First-principles data

N12 predicts that TaSe2 in R-3m (-1.5% uniaxial strain along [11-20]) has a mean density of states in a window of roughly ±0.2 eV centred on EF of 0.544 states/eV per atom and a Fermi velocity averaged over the Fermi surface of 4.975 10⁵ m/s.
TM predicts that Mo3Ni2 in C2/m has a mean density of states in a window of roughly ±0.2 eV centred on EF of 0.519 states/eV per atom.
r²SCAN predicts that TaRu2 in I4/mmm has a mean density of states in a window of roughly ±0.2 eV centred on EF of 0.784 states/eV per atom, a Fermi velocity averaged over the Fermi surface of 4.199 10⁵ m/s, a direction-averaged Drude plasma frequency of 5.702 eV, a ħω_p,ab of 6.561 eV, an ωp ∥ c of 3.384 eV and an orientationally averaged ρλ figure of merit of 9.197 10⁻¹⁶ Ω m².
vdW-DF-cx gives Ti2WAu in Ama2 (remark: doubtful: the average over energy may be far from the value at the Fermi level itself, and can even change the other way) a mean density of states in a window of roughly ±0.2 eV centred on EF of 0.756 states/eV per atom.